Within the study of adsorption in BEEF-vdW (on RPBE's structures), the (11-20) surface of nickel hafnium antimonide Ni2HfSb (P63/mmc) (slab: large) is found to have a standard deviation of the carbon adsorption energy over the BEEF-vdW ensemble of 0.29 eV.

The (101) surface of hafnium zirconium nickel antimonide HfZr2Ni4Sb4 (I-42m) was studied in the study of adsorption in BEEF-vdW (on RPBE's structures), where its standard deviation of the carbon adsorption energy over the BEEF-vdW ensemble equals 0.23 eV, its standard deviation σ_BEEF of the binding energy of adsorbed CH3 equals 0.13 eV and its Bayesian error estimate (BEEF-vdW) for the difference in carbon and CH3 adsorption energies equals 0.23 eV.